Computed values

Crystal & Symmetry & Case & Method & Remark & Result & experiment \\
\hline
SrGeCO & P3m1 & - & DFT-LDA & - & hole effective mass m$_{h}$* harmonically averaged over directions 1.742 mₑ & - \\
Lu2InGaO6 & P-6m2 & - & DFT (PBEsol) & - & hole effective mass m$_{h}$* harmonically averaged over directions 1.118 mₑ; shear modulus (VRH average) 68.57 GPa; E$_{VRH}$ 181.8 GPa; C11 265.6 GPa; C12 140.4 GPa; C13 130.7 GPa & - \\
W$_{3}$MoO$_{12}$ & I4mm & biaxially strained by -1.5% in the (100) plane & DFT (PBE) & doubtful: the gap is so narrow that the bands may be inverted & hole effective mass m$_{h}$* harmonically averaged over directions 1.719 mₑ & - \\
rutile SnO2 & P42/mnm & +1.6% biaxial strain in the (001) plane, other dimensions held & DFT (PBE) & - & hole effective mass m$_{h}$* harmonically averaged over directions 1.311 mₑ; energy difference ΔE with respect to the unstrained lattice 6.584 meV/atom; direction-averaged in-plane stress σ$_{ip}$ (positive for tension) 5.009 GPa & - \\
Hf2GeSiO8 & I-4 & - & DFT (PBEsol) & doubtful & hole effective mass m$_{h}$* harmonically averaged over directions 1.415 mₑ & - \\
GeSi$_{3}$ & Pmm2 & at a pressure of 1 GPa & GFN1-xTB (tight binding) & doubtful: the gap is so narrow that the bands may be inverted & hole effective mass m$_{h}$* harmonically averaged over directions 0.236 mₑ & - \\
8H-zinc sulfide & P6$_{3}$mc & - & RPBE+D3 & - & hole effective mass m$_{h}$* harmonically averaged over directions 0.419 mₑ & ZnS (phase not stated): hole mass 0.58 m_e \\
ScNbO4 & P-4m2 & at 2 GPa & DFT (PBE) & - & hole effective mass m$_{h}$* harmonically averaged over directions 1.373 mₑ & - \\
YScO3 & P2/m & +0.5% biaxial strain in the (001) plane & DFT (PBE) & - & hole effective mass m$_{h}$* harmonically averaged over directions 0.907 mₑ; energy difference ΔE with respect to the unstrained lattice 0.208 meV/atom; direction-averaged in-plane stress σ$_{ip}$ (positive for tension) 0.643 GPa & - \\
SnHfN2 & Ima2 & - & DFT (PBEsol) & - & hole effective mass m$_{h}$* harmonically averaged over directions 0.686 mₑ & - \\
Ba$_{3}$HfSn$_{2}$O$_{9}$ & Cmmm & - & r2SCAN meta-GGA & doubtful & hole effective mass m$_{h}$* harmonically averaged over directions 1.130 mₑ & - \\
Cs$_{2}$AlGaS$_{4}$ & C2 & biaxially strained by +2.4% in the (001) plane & MS2 & doubtful & hole effective mass m$_{h}$* harmonically averaged over directions 2.564 mₑ & - \\
cubic indium germanate & - & at a pressure of 2 GPa & r²SCAN+D3(BJ) & - & hole effective mass m$_{h}$* harmonically averaged over directions 1.857 mₑ & - \\
spinel magnesium orthosilicate & - & uniaxial [110] strain of -1.6% & DFT-LDA & - & hole effective mass m$_{h}$* harmonically averaged over directions 1.991 mₑ; energy difference ΔE with respect to the unstrained lattice 2.338 meV/atom; axial stress under uniaxial loading (tensile positive) -5.176 GPa & - \\
YLuTa$_{2}$O$_{8}$ & C2 & +2.4% (001) biaxial strain, out-of-plane dimension fixed & mBJ & - & hole effective mass m$_{h}$* harmonically averaged over directions 2.268 mₑ & - \\
PbHgS$_{2}$ & P$\bar{4}$m2 & - & DFT (PBE) & - & hole effective mass m$_{h}$* harmonically averaged over directions 1.036 mₑ & - \\